First-principles data

rigid-ion Morse (force field) gives orthorhombic ordered Sn₀.₅Ge₀.₅O₂ (Cmmm) (+1.2% [010] uniaxial strain) (remark: without LO-TO splitting) a highest phonon wavenumber at q = 0 (without LO–TO splitting) of 904 cm⁻¹.

PBE gives tetragonal ordered ZnSe₀.₅S₀.₅ (P-4m2) (remark: without LO-TO splitting) a highest phonon wavenumber at q = 0 (without LO–TO splitting) of 295 cm⁻¹.

PBEsol gives a 2D sheet of GeBiSbTe₄ a m_e* of 0.09 m₀.

r²SCAN+rVV10 predicts that Co2NiAl (Pmmm) has a net magnetic moment μ of 0.9 μB/atom.